Calculations on a V_N–F pair near the Si3N4/GaN heterointerface on the polar faces (at a depth of 3.9 Å in GaN, measured from interface 1 between its Ga face (0001) and Si3N4) with HISS (remark: one site in one model; shallow levels aren't counted) yield a stable charge state at the VBM of GaN of 2 e and a q(E_F = E_CBM), GaN of 0.00 e.